Simulation summary

According to GGA-PBE, hafnium titanium vanadium oxide (HfTi2VO8) (#3) (+2% uniaxial strain along [010]) has a largest spin moment on one atom of 0.884 μB.

At the r²SCAN level, intermetallic ThAu (#63) (+1.5% biaxial strain in the (001) plane) shows a volume of 26 Å³ per atom.

According to r²SCAN, cesium rubidium nickel fluoride (Cs2RbNiF6) (#12) has a net magnetic moment of 0.1 μB per atom.

According to LDA (VWN), HfZrV2S8 (P2/m) (no spin) has a calculated band gap of 0.0 eV.

According to GGA-PBE, Sn2GeC (#115) (at 2 GPa) has a volume of 22 Å³ per atom.

According to GGA-PBEsol, magnesium zinc oxide (MgZn3O4) (#156) has a volume of 12 Å³ per atom.

According to PET-OMat-S (machine-learned potential), zirconium nickel silicide (ZrNi6Si6) (#191) (-0.75% uniaxial strain along [0001]) has a volume of 12 Å³ per atom.

At the GGA-PBEsol level, niobium molybdenum nitride (NbMoN2) (#187) shows a volume of 10 Å³ per atom.